Computed values

Within DFT-PBEsol, L12 CuPt3 in Pm-3m is found to have an average volume per atom of 14.2 Å³/atom.

cubic CuLiTe in F-43m was studied in PET-OMat-S (machine-learned potential), where its incompressibility equals 47 GPa.

Within DFT-r2SCAN, rhombohedral Cd3BeTe4 in R3m is found to have a crystallographic density D_x of 5.545 g/cm^3, a mean NN distance of 2.692 Å, an a-axis length of 4.473 Å, a lattice parameter c of 44.42 Å and a ⟨d_NN⟩ (Be site, 4-fold coordination) of 2.610 Å.

Within rev-vdW-DF2, rhombohedral Hf2S3 in R-3m is found to have a density of states within about 0.2 eV of the Fermi energy of 0.283 states/eV per atom.

tetragonal Au4Hf in I4/m was studied in BEEF-vdW, where its frequency of the lowest Γ-point optical mode (negative values denote imaginary frequencies) equals 67.90 cm^-1.

cubic AlCuPtZr in F-43m was studied in DFT-r2SCAN, where its formation energy equals -0.81 eV/atom.

Within DFT-PBEsol, hexagonal AlCuNiNb in P63mc (keeping the ZrNiCuAl lattice) is found to have a room-temperature resistivity of 107.3 micro-ohm cm.

trigonal ordered Zn0.5Hg0.5Se in P3m1 was studied in DFT (LDA), where its formation energy equals -0.41 eV/atom.